{"formula": "Al3Ti", "sg": "I4/mmm", "case": "Al-Ti divacancy, D022 structure", "xc": "RPBE", "remark": "the same calculation in r2SCAN missed its lab check on diffusion in compounds", "effective defect formation energy in the stoichiometric compound at 300 °C [eV]": 3.09}
{"formula": "Cu3Al intermetallic", "sg": "Pmmn", "case": "vacant aluminum site, with lattice parameters ordered a < b", "xc": "RPBE", "remark": "the same calculation in r2SCAN missed its lab check on diffusion in compounds; its lowest form is Cu vacancy plus Cu on Al's site", "effective defect formation energy in the stoichiometric compound at 300 °C [eV]": 1.19}
{"formula": "the Ni vacancy on Al-terminated CsCl-type NiAl(210)", "case": "ideal cut, lowest-energy termination", "xc": "DFT (PBEsol)", "remark": "not checked against measurements", "E_f^eff at 300 °C (relative to stoichiometric bulk) [eV]": 0.50}
{"formula": "Zr adatom on (100)-oriented L12 Zr3Al with a mixed Al/Zr outermost layer", "case": "topmost atoms moved to the most favorable positions found, as-cut periodicity retained", "xc": "RPBE", "remark": "not checked against measurements; its lowest form is Zr on Al's site plus Al adatom", "E_f^eff at 300 °C (relative to stoichiometric bulk) [eV]": 1.18}
{"formula": "Os2Al3", "sg": "I4/mmm", "case": "Al on Os's site paired with one Os vacancy", "xc": "r2SCAN meta-GGA", "remark": "this method missed its lab check on diffusion in compounds; uses lower magnetic states in which it wasn't relaxed", "effective defect formation energy in the stoichiometric compound at 300 °C [eV]": 2.87}
{"formula": "NiSi2", "sg": "Fm-3m", "case": "Ni-Si divacancy", "xc": "RPBE", "remark": "the same calculation in r2SCAN missed its lab check on diffusion in compounds; which defect holds an off-stoichiometry is unsure", "effective defect formation energy in the stoichiometric compound at 300 °C [eV]": 1.34}
{"formula": "Ta2Si", "sg": "I4/mcm", "case": "Ta on Si's site paired with one Si vacancy", "xc": "r2SCAN meta-GGA", "remark": "this method missed its lab check on diffusion in compounds", "effective defect formation energy in the stoichiometric compound at 300 °C [eV]": 5.33}
{"formula": "Al3V (vanadium trialuminide)", "sg": "I4/mmm", "case": "paired Al and V vacancies, Strukturbericht D0_22", "xc": "r2SCAN meta-GGA", "remark": "this method missed its lab check on diffusion in compounds; uses lower magnetic states in which it wasn't relaxed", "effective defect formation energy in the stoichiometric compound at 300 °C [eV]": 3.02}